## WCr (space group No. 74)
DFT-r2SCAN results
interband ε2 (0.5 eV): 38
interband ε2 (0.75 eV): 36
interband ε2 (1 eV): 61
interband ε2 (1.25 eV): 58
interband ε2 (1.5 eV): 39
interband ε2 (2 eV): 32